Calculated properties

MgO, complex of substitutional Ti on the Mg site and substitutional Ga on the Mg site (TiMg–GaMg), charge -1, spin 1, about C2v symmetry, nucleus: O with 4 Mg at 1.90 to 2.11 Å and 1 Ti at 2.16 Å, 2.16 Å from the atom with the most spin, mean of 2 alike by HSE06 -> isotropic ¹⁷O hyperfine coupling a 0.92 MHz, axial ¹⁷O hyperfine coupling b (A∥ = a + 2b) -2.37 MHz, quadrupole coupling eQVzz/h of ¹⁷O 2.01 MHz, field-gradient asymmetry η 0.11, net spin on the atom (in its Voronoi cell) 0.044 electrons, net p spin on the atom (in its PAW sphere) 0.015 electrons
thermal ALD of Co films on the (0001) surface of Co with Cp2Co as precursor and (CH3)2NNH2 as coreactant, doses: 10 Pa for 2 s then 100 Pa for 10 s, with 5 s purges by a mean-field microkinetic model on RPBE//rev-vdW-DF2 (worse than guessing on published processes) (remark: this model missed its lab check; the model has no sink for the precursor's carbon, so any that stays limits growth; saturation is unsure, as dense layers rebuild the surface; no growth of Co; that may be false, as this functional puts deposition too far uphill) -> net Co growth per cycle (100 °C) 0.00 atoms/nm², net Co growth per cycle (200 °C) 0.00 atoms/nm², net Co growth per cycle (300 °C) 0.00 atoms/nm², net Co growth per cycle (400 °C) 0.00 atoms/nm²
bare Si(100) p(2×2) surface with tilted dimers, C atom (bonded to 3 H and C; one of 4 alike) of intact adsorbed SiH2(NEt2)2, at a coverage of 0.42/nm² by r²SCAN ΔSCF on r²SCAN+rVV10 geometries (remark: not checked against measurements; partly dissociated, with a bond stretched by over 18%; at best metastable, as a reacted form is lower) -> core-level C 1s binding-energy shift (relative to C bonded to 3 H and C in gaseous SiH2(NEt2)2) -0.11 eV, initial-state part of the C 1s shift (relative to C bonded to 3 H and C in gaseous SiH2(NEt2)2) 1.29 eV, final-state (screening) part of the C 1s shift (relative to C bonded to 3 H and C in gaseous SiH2(NEt2)2) -1.40 eV
the reaction Zr(cyclo[C(CH3)CHCCHCH])* → Zr* + cyclo[C(CH3)CHCCHCH]* on Al-terminated D023-ZrAl3(110) by optB88-vdW//rev-vdW-DF2 (remark: this method puts whole depositions too far uphill) -> reaction energy (each species adsorbed separately) 1.62 eV
clean diamond(001)-(2×1) surface, neutral Sn atom on C's site, lateral cell area of 1.01 nm² by ωB97M-V//r²SCAN+rVV10 (remark: r2SCAN+rVV10 missed its lab check; a structure isn't fully relaxed; includes a rearrangement of the surface; its electronic state is in doubt) -> segregation energy from the ninth atomic layer to the top atomic layer (negative if favourable) -12.01 eV
Nb, S on a lattice site (SNb) by PBEsol (remark: this method missed its lab check) -> relaxation volume -4.0 Å³
amorphous In-Ga-Zn oxide (In:Ga:Zn = 5:1:6), O atom (neighbours Ga at 1.86 Å (which has 3 O), Zn at 1.96 Å (4 O), Zn at 2.02 Å (5 O), Zn at 2.03 Å (5 O); 2.9 Å from the defect) at an O vacancy (charge 0; the missing O was bonded to 1 In, 1 Ga and 2 Zn; nearest metals Ga at 1.4 Å, Zn at 1.6 Å, Zn at 1.7 Å, In at 2.7 Å and Zn at 3.3 Å) by HSE06 on r²SCAN geometries (remark: such values missed their lab check; a learned potential made the glass) -> quadrupole coupling C_Q of ¹⁷O -3.08 MHz, field-gradient asymmetry η 0.75
GaN, complex of a Ga vacancy defect and substitutional S on the N site (VGa–SN), charge -1, spin 1/2, about C1 symmetry, nucleus: S with 3 Ga at 2.24 to 2.27 Å, part of the defect, 3.08 Å from the atom with the most spin by DD-PBE0 on HSE06 geometries (remark: the isotropic part lacks core polarization) -> isotropic ³³S hyperfine coupling a 14.9 MHz, axial ³³S hyperfine coupling b (A∥ = a + 2b) 2.61 MHz